Simulation summary

Formula, System, Theory, Remark, q_max (stable charge states) [e], Lowest stable charge state [e]
zinc-blende BN, interstitial argon, r²SCAN with HSE06 band edges, the carriers may be the host's own; a lower state may be missing; a further charge may be stable, 2, -2